Simulation summary

LAK on r2SCAN geometries gives an O atom (bonded to 3 Ga at 1.85 to 1.90 Å) in amorphous Ga-Zn oxide (Ga:Zn = 5:1) (defect-free, quenched sample 2) (remark: such values missed their lab check; a learned potential made the glass) a quadrupole coupling C_Q of ¹⁷O of 3.68 MHz. transition-state theory on optB88-vdW//r2SCAN+rVV10 predicts that the reaction OH* + aniline → NHPh* + H2O on amorphous Si2N2O with 1.7 NH2, 3.4 OH and 3.4 NH per nm² (1.18 nm² cell, gas at 10 Pa) (remark: r2SCAN+rVV10 missed its lab check on sticking probabilities; its edge-sharing tetrahedra may be unusually reactive; one patch of a glass that a learned potential made; the slab has a lower form; with estimated vibrations) has a log10 of the net rate per site in s⁻¹, ignoring competing reactions (150 °C) of -10.4, a log10 of the net rate per site in s⁻¹, ignoring competing reactions (250 °C) of -8.6, a log10 of the net rate per site in s⁻¹, ignoring competing reactions (350 °C) of -7.3 and a log10 of the net rate per site in s⁻¹, ignoring competing reactions (450 °C) of -6.4. PBEsol gives the hcp Ru(10-10)/15.6 O atoms per nm²/hcp Ru(10-10) junction (stack given from the bottom upwards, close-packed rows aligned) (remark: the same calculation in r2SCAN missed its lab check; an idealized interface) a work of separation (at the weakest cut) of 1.69 J/m². r2SCAN+rVV10 predicts that layered hexagonal (held flat) Al0.83Sc0.17N with O on 6.25% of the anion sites and compensating vacancies on 2.08% of the cation sites (stress-free, one quasi-random Al39Sc8N45O3 cell) (remark: not checked against measurements) has a lattice constant a of 3.359 Å and a lattice constant c of 4.202 Å. r2SCAN+rVV10//rev-vdW-DF2 predicts that Al(pentane-2,4-dionato)Cl2 adsorbate on RhAl(110) with mixed Al/Rh termination (acac: acetylacetonate) (remark: the same calculation in rev-vdW-DF2 missed its lab check) has an adsorption energy (negative if bound) of -1.96 eV and a formation energy (against Al(s), CH4(g), H2O(g), HCl(g) and H2(g)) of -0.40 eV. rev-vdW-DF2//r2SCAN+rVV10 gives the reaction AlMe2(OiPr) → AlMe(OiPr)* + Me* (AlMe2(OiPr) = isopropoxodimethylaluminium) on clean TiN (100) facet (1.16 nm² periodic slab model) (remark: r2SCAN+rVV10 missed its lab check on barriers) an activation barrier (from the adsorbed state) of 1.95 eV and a transition-state energy (relative to the separated reactants) of -0.49 eV. r²SCAN predicts that an O atom (bonded to 1 In and 2 Zn; 3.91 Å from the defect) at an O vacancy (charge +2; the missing O was bonded to 2 In and 2 Zn; nearest metals Zn at 2.3 Å, In at 2.5 Å, Zn at 2.6 Å, In at 3.1 Å and In at 3.3 Å) in amorphous In-Ga-Zn oxide (In:Ga:Zn = 4:2:3) (remark: not checked against measurements; a learned potential made the glass; without the cell's charged background, about 0.2 eV higher per unit of positive charge; with the core hole its sign may differ) has an initial-state O 1s binding-energy shift (relative to its element's mean in the defect-free film) of -0.30 eV and an initial-state O 1s binding-energy shift (relative to the same atom without the defect) of 0.04 eV. r2SCAN+rVV10//rev-vdW-DF2 gives CHCHC(O)CCHC* → CCHC(O)CCHC* + H* on Mo(110) (remark: not checked against measurements) a reaction energy (each species adsorbed separately) of -0.15 eV. ωB97M-V//ωB97X-D3(BJ) predicts that the gas-phase DEA reaction WH2Cl2 + e⁻ → WH2Cl + Cl⁻ (remark: not checked against measurements) has a thermochemical threshold energy at 0 K of 0.88 eV. r2SCAN on r2SCAN+rVV10 geometries predicts that a surface O atom (bonded to H and 2 Al, and to Ga of the adsorbate; donating 2 H bonds to O; level with the adsorbate-free surface's top heavy atom) beside intact adsorbed GaMe on α-Al2O3 (0001) (hydroxylated, bridging OH: 15.3 nm⁻²) (adsorbed at a surface density of 0.73 × 10¹⁴ per cm²) has a Bader charge of O (ground state) of -1.49 e and a Bader charge of O (with the core hole, counting its charge) of -1.10 e. scalar-relativistic MP2 predicts that an isolated neutral Ar–Zr atom pair (lowest-energy state found, with respect to the isolated atoms) (remark: not checked against measurements) has an interaction energy (0.35 Å apart) of 3601.7 eV, an interaction energy (0.4 Å apart) of 2550.6 eV, an interaction energy (0.45 Å apart) of 1811.4 eV, an interaction energy (0.5 Å apart) of 1325.1 eV, an interaction energy (0.6 Å apart) of 771.7 eV and an interaction energy (0.7 Å apart) of 483.4 eV. RPBE//rev-vdW-DF2 gives Ta(N(CH3)2)5 adsorbed on N-terminated ε-TaN(10-11) (remark: the same calculation in rev-vdW-DF2 missed its lab check; some starts fell apart, so it may be short-lived) an adsorption energy (negative if bound) of 0.66 eV and a formation energy (against Ta(s), CH4(g), NH3(g) and H2(g)) of 12.09 eV. r2SCAN+rVV10 gives fluorinated bixbyite In2O3(111), with 3.4 bridging F per nm² (in-plane supercell area: 1.78 nm2) a highest occupied level of the slab (relative to vacuum) of -7.25 eV and a lowest unoccupied level of the slab (relative to vacuum) of -5.48 eV. RPBE//rev-vdW-DF2 predicts that cyclo[CH2CH2CH2CHCH](ads) → cyclo[CH2CH2CHCHCH](ads) + H(ads) over Si-terminated Mo5Si3 (110) (remark: not checked against measurements) has a reaction energy (each species adsorbed separately) of 0.53 eV. r²SCAN predicts that an O atom (bonded to 1 Ga and 2 Zn; to 1 In, 1 Ga and 1 Zn without the defect; 2.18 Å from the defect) at an O vacancy (charge +2; the missing O was bonded to 1 In, 1 Ga and 1 Zn; nearest metals Zn at 2.3 Å, In at 2.6 Å, Ga at 2.7 Å, Zn at 3.2 Å and In at 3.4 Å) in amorphous InGaZnO4 (remark: not checked against measurements; a learned potential made the glass; without the cell's charged background, about 0.2 eV higher per unit of positive charge; with the core hole its sign may differ) has an initial-state O 1s binding-energy shift (relative to its element's mean in the defect-free film) of -0.32 eV and an initial-state O 1s binding-energy shift (relative to the same atom without the defect) of 0.10 eV. HISS predicts that Mg on Ga's site with added H near the interface of amorphous Al2O3 on amorphous InGa3Zn2O8 (2.3 Å into the amorphous InGa3Zn2O8 from interface 1) (remark: one site in one model; not checked against measurements) has a binding energy (positive if bound) relative to a free H atom (charge 0 before and after) of 5.11 eV, a binding energy (positive if bound) relative to a free H atom (Fermi level at the VBM of amorphous InGa3Zn2O8) of 5.11 eV, a binding energy (positive if bound) relative to a free H atom (Fermi level at mid-gap of amorphous InGa3Zn2O8) of 4.74 eV and a binding energy (positive if bound) relative to a free H atom (Fermi level at the CBM of amorphous InGa3Zn2O8) of 2.84 eV. HSE06-D3(BJ)//r2SCAN+rVV10 predicts that a neutral Sn atom on Si's site in 2×1-reconstructed, hydrogen-passivated silicon (001) surface under −1.5% epitaxial strain (computational cell spanning 2.29 nm^2) (remark: its k-points omit Γ, so the gap may be too wide) has a calculated gap of the thin slab with its surface states (with Sn in the third atomic layer (between the dimer rows)) of 1.70 eV, a highest occupied level of the slab (with Sn in the third atomic layer (between the dimer rows), relative to vacuum) of -5.21 eV, a lowest unoccupied level of the slab (with Sn in the third atomic layer (between the dimer rows), relative to vacuum) of -3.50 eV, a calculated gap of the thin slab with its surface states (with Sn in the third atomic layer (under a dimer row)) of 1.71 eV, a highest occupied level of the slab (with Sn in the third atomic layer (under a dimer row), relative to vacuum) of -5.24 eV and a lowest unoccupied level of the slab (with Sn in the third atomic layer (under a dimer row), relative to vacuum) of -3.53 eV. rev-vdW-DF2 gives Ir(CH2CHCH2)(CO) adsorbed on Si-terminated IrSi(011) (axes b < a < c) a net Bader charge on the adsorbate of -0.96 e, a work function change on adsorption (one adsorbate per 1.57 nm²) of -0.28 eV and a highest harmonic wavenumber of the adsorbate of 3099 cm-1. transition-state theory with Eckart tunneling on PW6B95-D3(BJ)//ωB97X-D3(BJ) gives the gas-phase protolysis MoO2I2 + HCOOH → MoO2(HCOO)I + HI (remark: the same calculation in ωB97M-V missed its lab check on rates) a log10 of the rate constant in cm³ molecule⁻¹ s⁻¹ (100 °C, high-pressure limit) of -22.3, a log10 of the rate constant in cm³ molecule⁻¹ s⁻¹ (200 °C, high-pressure limit) of -20.7, a log10 of the rate constant in cm³ molecule⁻¹ s⁻¹ (300 °C, high-pressure limit) of -19.6 and a log10 of the rate constant in cm³ molecule⁻¹ s⁻¹ (400 °C, high-pressure limit) of -18.8. harmonic transition-state theory on RPBE//rev-vdW-DF2 gives the reaction Ru(tmm)(CO)2* → Ru(CO)2* + tmm* on Ru/Si-terminated CsCl-type RuSi(110) (tmm: trimethylenemethane) (remark: close to its periodic image, so may depend on the cell's size) a log10 of the forward rate constant in s⁻¹ (200 °C) of 1.2, a log10 of the forward rate constant in s⁻¹ (300 °C) of 3.3, a log10 of the forward rate constant in s⁻¹ (400 °C) of 4.8 and a log10 of the backward rate constant in s⁻¹ (300 °C, per site at unit coverages) of 3.8. harmonic transition-state theory on r2SCAN+rVV10//rev-vdW-DF2 gives the reaction CH3CH(CH3)NC(CH3)N* → CH3C(CH3)NC(CH3)N* + H* on Co/Si-terminated CoSi(100) (remark: the same calculation in rev-vdW-DF2 missed its lab check on barriers; the energy of spin polarization is rev-vdW-DF2's; the slab's lower magnetic state isn't used) a log10 of the forward rate constant in s⁻¹ (200 °C) of 5.1, a log10 of the forward rate constant in s⁻¹ (300 °C) of 6.6, a log10 of the forward rate constant in s⁻¹ (400 °C) of 7.7 and a log10 of the backward rate constant in s⁻¹ (300 °C, per site at unit coverages) of 9.5. LDA gives Pbcn-phase HfO2 with Be substituting 3.12% of the cations, compensated by O vacancies at 1.56% of O sites (zero stress, one Hf31BeO63 special quasirandom structure (SQS)) (remark: not checked against measurements) a shortest edge of the pseudocubic cell of 4.903 Å, a middle edge of the pseudocubic cell of 5.133 Å and a longest edge of the pseudocubic cell of 5.606 Å. PBE0-D3(BJ)/SMD//B3LYP-D4 predicts that H3PO4 attack on cluster-modeled low-k organosilicate (Si(CH3)3-OSiH3) in water with Si-O bond rupture (3 additional explicit water molecules, 1 M etchant, direct pathway without adduct formation) (remark: this method missed its lab check) has a Gibbs energy of the reactant complex relative to the separated reactants (25 °C) of 21.9 kJ/mol, a Gibbs energy of the transition state relative to the separated reactants (Si-O forms, Si-O breaks and 3 H transfers, 25 °C) of 105.0 kJ/mol and a Gibbs energy of the product complex relative to the separated reactants (25 °C) of 5.7 kJ/mol. HSE06 gives Os incorporated on the Si sublattice in low quartz (silicon dioxide) (lowest-energy configuration for each charge state) (remark: the spin is unsure; not checked against measurements) a transition level above valence band (+1/0) of 3.13 eV, a pressure coefficient of the transition level's height above the valence band (+1/0) of 19 meV/GPa and a pressure coefficient of the transition level's depth below the conduction band (+1/0) of 86 meV/GPa.